atomic F adsorbed on N/Ti-terminated TiN(100) / optB88-vdW//rev-vdW-DF2 (remark: the same calculation in rev-vdW-DF2 missed its lab check on binding energies) / G$_{ads}$ (harmonic), 10 Pa, 200 °C -4.54 eV / G$_{ads}$ (harmonic), 10 Pa, 300 °C -4.33 eV / G$_{ads}$ (harmonic), 10 Pa, 400 °C -4.12 eV
vitreous HfO$_{2}$, reaction Hf-O + H2 → Hf-H + H-O of one molecule with one Hf-O bond, for one 1.91 Å Hf–O bond selected for low product energy, attacked Hf coordinated by 6 O, leaving O by 2 Hf, Hf–O–Hf angle 140° / r2SCAN+rVV10 (remark: this method missed its lab check on reaction energies; a learned potential made the glass; the search is unsure in glasses with a metal; the attacked bond doesn't fully break) / reaction energy relative to the gas-phase molecule and the pristine glass (negative = exothermic) 0.14 eV
diamond cubic Si, defect pair of a substitutional Sb atom and H in an interstitial position, net spin moment: 0 μB for charge +2, 1 μB for charge +1 / HISS + one-dimensional multiphonon theory with HSE06 coupling (remark: one charge is never the lowest (negative U); the pair isn't bound at some charges; from an extrapolated curve; other routes probably dominate; such values missed their lab check badly, and real capture can be far faster) / direct multiphonon electron capture cross-section at room temperature, charge state +2 9.4e-19 cm²
one Ag atom on free-standing monolayer h-BN with a divacancy, at the transition state for passing through / r2SCAN+rVV10 / atom–sheet distance, measured from the sheet's mid-plane 0.00 Å / Bader charge of Ag 0.21 e / local magnetic moment on the Ag atom from Hirshfeld partitioning 0.14 Bohr magnetons / M$_{tot}$ 1 Bohr magnetons / r$_{min}$(Ag–N) 2.03 Å / r$_{min}$(Ag–B) 2.04 Å